Computed values

Within HSE06, GeIn2Se (101) (I-42d) (top layer half a layer of In, then Se, from the bulk band edges) is found to have an IP of 5.08 eV.
Within HSE06, AgCu2Se4Ta (100) (P-42m) (top layer half a layer of Cu, then 2 Se, from the bulk band edges) is found to have a CBM depth below vacuum of 2.75 eV.
Hf on Y's site in YAG (Y3Al5O12) (Ia-3d) was studied in DD-RSH-CAM (remark: further charges may be stable), where its emission FWHM at 300 K for hole capture in charge state 0 equals 0.71 eV.
The (103) surface of BiSbSe3 (Pnma) (ending in Se (out of BiSbSe) over Sb, Se, Bi, Se and Se, from the bulk band edges) was studied in HSE06, where its IP equals 5.57 eV.
Within HSE06, a complex of the N self-interstitial and Ge on the Al site in wurtzite AlN is found to have a metastable charge-state transition level (0/1-) referenced to the VBM of 4.85 eV, a metastable charge-state transition level (0/1-) under the CBM of 0.75 eV, a metastable charge-state transition level (1-/2-) referenced to the VBM of 4.21 eV and a metastable charge-state transition level (1-/2-) under the CBM of 1.39 eV.
Within HSE06, a complex of P on the C site and B on the C site in 4H-CSi (P63mc) is found to have an Eb for Fermi energy at the valence band edge (positive if bound) of 0.21 eV, an Eb for Fermi energy at mid-gap (positive if bound) of 0.49 eV, an Eb for Fermi energy at the conduction band edge (positive if bound) of 0.49 eV and an Eb for neutral defects (positive if bound) of 3.04 eV.
A complex of a S vacancy and F on the S site in 2H-MoS2 (P63/mmc) was studied in HSE06, where its Eb for Fermi energy at mid-gap (positive if bound) equals 0.30 eV, its Eb for Fermi energy at the conduction band edge (positive if bound) equals 0.07 eV and its Eb for neutral defects (positive if bound) equals 0.30 eV.
Within r2SCAN+rVV10 with HSE06 band edges, Ba on the K site in I2K2ORb2 (I4/mmm) (remark: further charges may be stable) is found to have a charge-state transition level (1+/0) referenced to the VBM of 2.30 eV and a charge-state transition level (1+/0) under the CBM of 0.14 eV.
Sc on the Hf site in orthorhombic-II HfO2 was studied in r2SCAN with HSE06 band edges, where its charge-state transition level (1+/1-) referenced to the VBM equals 0.68 eV and its charge-state transition level (1+/1-) under the CBM equals 4.29 eV.
Within r2SCAN, Co5Ga3 (001) (Cmmm) (top layer Co2Ga2, then Co3Ga and, on the other side, top layer Co3Ga, then Co2Ga2) is found to have a mean surface energy γ of 1.83 J/m^2 and an average tensile surface stress (τ11 + τ22)/2 of 2.4 N/m.
Within r2SCAN+rVV10, O5V2 (001) (Pnma) (top layer half a layer of O, then O, O, V, 2 O, V, V, 2 O, V, O, O, 2 O and O, from the bulk band edges) is found to have an IP of 9.08 eV.
N on the S site in AuBaLaS2Se (Cmcm) (under the most favorable growth conditions for the defect) was studied in r2SCAN+rVV10 with HSE06 band edges (remark: further charges may be stable), where its defect formation energy at the valence band maximum (q = +1) equals 3.44 eV and its defect formation energy at the valence band maximum (q = -1) equals 4.84 eV.